Calculated properties

At the PBEsol+DMFT level, a neutral Al-on-Ru antisite defect in Hf2RuAl3 (space group R-3m, #166) (24 atoms per supercell) shows a largest lasting magnetic moment of any d shell in the paramagnetic regime of 0.100 Bohr magnetons and a maximum instantaneous local moment of a d shell of 1.465 Bohr magnetons.
According to PBEsol+DMFT, a neutral Pd vacancy (next to 12 Pd) in MnPd7 (space group Fm-3m, #225) (32 atoms per supercell) (remark: not the ground state) has a largest lasting magnetic moment of any d shell in the paramagnetic regime of 4.166 Bohr magnetons and a maximum instantaneous local moment of a d shell of 4.235 Bohr magnetons.
At the PBEsol+DMFT level, Cl substituting for F in SrCrF4 (space group I4/mcm) (1 in 16) shows a largest lasting magnetic moment of any d shell in the paramagnetic regime of 3.927 Bohr magnetons and a maximum instantaneous local moment of a d shell of 3.960 Bohr magnetons.
According to PBEsol+DMFT, an O substitutional on N (next to 3 Mo and 3 W) in WMo2CrN4 (space group P-6m2, #187) (substituted fraction x = 1/16) has a largest lasting magnetic moment of any d shell in the paramagnetic regime of 0.686 Bohr magnetons and a maximum instantaneous local moment of a d shell of 2.019 Bohr magnetons.
According to PBEsol+DMFT, a neutral Sc vacancy (4-fold site) in Sc5CuS8 (space group F-43m, #216) (28 atoms per supercell) has a largest lasting magnetic moment of any d shell in the paramagnetic regime of 0.002 Bohr magnetons and a maximum instantaneous local moment of a d shell of 0.203 Bohr magnetons.
According to PBEsol+DMFT, a neutral Se-on-Cr antisite defect in CrSbSe (space group P213, #198) (24 atoms per supercell) has a largest lasting magnetic moment of any d shell in the paramagnetic regime of 3.648 Bohr magnetons and a maximum instantaneous local moment of a d shell of 3.826 Bohr magnetons.
According to PBEsol+DMFT, the (0001) MnNi3 surface (space group P63/mmc, #194) (8.1-Å-thick slab) has a largest lasting magnetic moment of any d shell in the paramagnetic regime of 3.789 Bohr magnetons and a maximum instantaneous local moment of a d shell of 3.891 Bohr magnetons.
According to PBEsol+DMFT, a neutral Al vacancy in Y3NiCu2Al3 (space group P31m, #157) (27 atoms per supercell) has a largest lasting magnetic moment of any d shell in the paramagnetic regime of 0.055 Bohr magnetons and a maximum instantaneous local moment of a d shell of 0.990 Bohr magnetons.